Calculated properties

Crystal  Symmetry  System  Method  Remark  Result
B4 zinc monoxide  -  vanadium replacing Zn, charge +3  r²SCAN  -  V off-site displacement Δr 0.02 Å
amorphous mixed oxide of indium, gallium and zinc in the atomic proportions 1:3:2  -  Ga atom (bonded to 4 O at 1.81 to 1.94 Å), defect-free, quenched sample 3  HSE06 on r2SCAN geometries  such values missed their lab check; a learned potential made the glass  ⁷¹Ga NMR quadrupolar coupling parameter C_Q -18.7 MHz
isolated neutral Hf–Au diatomic system  -  lowest electronic state found, positive if the Au end is positive  scalar-relativistic r2SCAN  -  permanent dipole moment (PDM) at R = 1.6 Å -2.24 D; permanent dipole moment (PDM) at R = 1.8 Å 0.92 D; permanent dipole moment (PDM) at R = 2 Å 0.58 D; permanent dipole moment (PDM) at R = 2.2 Å 0.17 D
amorphous InGaZnO₄  -  O atom (bonded to 3 In and 1 Ga; 2.92 Å from the defect) at an O vacancy (charge +2; the missing O was bonded to 2 Ga and 1 Zn; nearest metals Ga at 2.3 Å, Zn at 2.6 Å, Ga at 3.0 Å, Ga at 3.4 Å and Zn at 3.4 Å)  r²SCAN  such values missed their lab check; a learned potential made the glass  ¹⁷O QCC (C_Q) 3.56 MHz; quadrupole asymmetry parameter η 0.22
(010) YF₃  -  reaction Y* + 3 F* + NH3(g) → Y vacancy + YF3(NH3)(g) at a top Y atom (originally bonded to 8 F), 1.66 nm² cell  r2SCAN+rVV10  not checked against measurements  overall reaction energy per atom removed 5.20 eV
amorphous HfO₂ surface bearing 6.7 OH groups per nm²  -  reaction MoO2Cl2 → MoO2Cl* + Cl* at a full inhibitor layer of butylphosphonic acid (bound by BuPO3H2 + OH* → PC4H10O3* + H2O; 3.3 per nm²), less one molecule per cell,, 1.19 nm² cell  optB88-vdW//r2SCAN+rVV10  not checked against measurements; one patch of a glass that a learned potential made  apparent activation energy relative to the separated reactants -0.69 eV; ΔE‡ (from the adsorbed state) 0.38 eV; inhibitor-induced shift in transition-state energy (inhibited minus uninhibited surface, each at its best site) 0.82 eV; E(adsorbed products) − E(separated reactants) -1.06 eV
isolated neutral S–Pd diatomic system  -  lowest electronic state found, head-on collision, by centre-of-mass energy  scalar-relativistic LDA  not checked against measurements  minimum interatomic separation R_min in a collision at 1000 eV 0.550 Å; minimum interatomic separation R_min in a collision at 3000 eV 0.3764 Å
wurtzite GaN  P63mc  Co on Ga's site, charge -1, spin 3/2, about C3v symmetry, nucleus: Co with 4 N at 2.02 to 2.03 Å, part of the defect and with the most spin  HSE06  transition-metal guests' couplings missed their lab check; the orbital term is left out, and may be large  ⁵⁹Co principal A value of smallest magnitude -116 MHz; ⁵⁹Co principal A value (middle by magnitude) -116 MHz; ⁵⁹Co principal hyperfine coupling constant of largest magnitude -123 MHz; core-polarization contribution to the isotropic hyperfine coupling of ⁵⁹Co -218 MHz
CCHCHCHC adsorbate on TaSi₂(101̄2), Si-terminated  -  -  rev-vdW-DF2  -  net Bader charge of the adsorbate -3.41 e; ΔΦ_ads at an area of 1.53 nm² per adsorbate -0.38 eV; highest adsorbate normal-mode frequency (harmonic approximation) 3025 1/cm
Cl-terminated Si(100)-(2×1) (one Cl per dimer atom)  -  F atom (bonded to Si of the surface; 2.0 Å below the adsorbate-free surface's top heavy atom) of reacted XeF2 (split into Xe (with no bond to the surface) and 2 × F (on Si)), coverage 0.85 per nm²  r2SCAN on r2SCAN+rVV10 geometries  other products may be lower  net Bader charge of the fluorine atom in the ground state -0.89 e; Bader charge on F in the core-hole state, including the charge of the hole -0.10 e; number of electrons gained by the adsorbate on core-hole formation from Bader analysis, which overestimates the charge transfer 0.20
Co (0001), bare  -  reaction BuSH → SBu* + H* (by S-H scission; BuSH = butanethiol), 0.84 nm² cell, gas at 10 Pa  transition-state theory on optB88-vdW//r2SCAN+rVV10  r2SCAN+rVV10 missed its lab check on sticking probabilities  activation energy for reaction out of the adsorbed state from the Arrhenius equation at 250 °C 0.24 eV; log10(k/s⁻¹) from the adsorbed state at 250 °C 10.1; log10(k_rev/s⁻¹) at 250 °C 0.1; decadic logarithm of the reaction probability per incident molecule at 250 °C 0.0
amorphous Al₂O₃ surface bearing 7.2 OH groups per nm²  -  reaction SiMe3Cl → SiMe3* + Cl* (SiMe3Cl = chlorotrimethylsilane), 1.11 nm² cell, gas at 10 Pa  transition-state theory on optB88-vdW//r2SCAN+rVV10  r2SCAN+rVV10 missed its lab check on sticking probabilities; one patch of a glass that a learned potential made; the slab has a lower form; with estimated vibrations  log10(k/s⁻¹) from the adsorbed state at 250 °C -0.6